With r2SCAN, we obtain for the (100) surface of orthorhombic MnNiGe in Pnma a specific surface energy of 1.40 J m⁻².